Q: What does r2SCAN+rVV10 give for As1 Cs1 Rb2 S4 [I4̄2m]?
A: The distance to the next valence band is 0.00 eV.

Task: estimate the r2SCAN+rVV10 result for barium tetrathiophosphate (Ba₃P₂S₈) [P2₁/c].
Answer: distance to the next valence band 0.04 eV

Q: What does r2SCAN meta-GGA give for SrBi2F8 [C2/m]?
A: The distance to the next valence band is 0.27 eV.

Task: estimate the r2SCAN meta-GGA result for Na1 Nb1 Se2 [P6₃/mmc].
Answer: distance to the next valence band 0.52 eV

Q: What does r2SCAN meta-GGA give for O5 Pd2 Rb6 [Cm]?
A: The distance to the next valence band is 0.12 eV.

Q: What does r2SCAN meta-GGA give for LaCuMg2S4 [Cmcm]?
A: The distance to the next valence band is 0.01 eV.

Q: What does r2SCAN meta-GGA give for Ca2RhSbO6 [P21/c]?
A: The distance to the next valence band is 0.00 eV.

Task: estimate the r2SCAN meta-GGA result for K2 O6 Ta1 V1 [P4mm].
Answer: distance to the next valence band 0.55 eV

Q: What does r2SCAN+rVV10 give for BaAs2S4 [Cc]?
A: The distance to the next valence band is 0.09 eV.

Q: What does r2SCAN meta-GGA give for H1 Na1 Se2 [P1]?
A: The distance to the next valence band is 0.05 eV.

Q: What does r2SCAN meta-GGA give for F5 Ga1 Pb1 [I4/m]?
A: The distance to the next valence band is 0.00 eV.

Q: What does r2SCAN+rVV10 give for Dy1 K3 Se6 Tb2 [C2/m]?
A: The distance to the next valence band is 0.00 eV.

Task: estimate the r2SCAN+rVV10 result for Nd3CuSnSe7 [P63].
Answer: distance to the next valence band 0.00 eV

Task: estimate the r2SCAN meta-GGA result for Cu3 Se2 Te2 V1 [Cmm2].
Answer: distance to the next valence band 0.02 eV

Task: estimate the r2SCAN+rVV10 result for C₁₄H₈S₂ [P2₁/c].
Answer: distance to the next valence band 0.00 eV

Q: What does r2SCAN+rVV10 give for Br3 Pd1 [C2/c]?
A: The distance to the next valence band is 0.00 eV.